| Crystal | Case | Theory | Computed band gap [eV] |
|---|---|---|---|
| β1-K2UF6 | (10-10) face, 11.3-Å-thick slab | DFT-HSE06 | 3.48 |